{"compound": "InAsSe₃", "space_group": "C2/m", "method": "r²SCAN+rVV10", "field gradient Vzz (In) [×10²¹ V/m²]": 6.49, "field gradient's asymmetry (In)": 0.14, "quadrupole coupling size (In) [MHz]": 121, "highest NQR line (In) [MHz]": 20.2, "field gradient Vzz (As) [×10²¹ V/m²]": -14.1, "field gradient's asymmetry (As)": 0.02}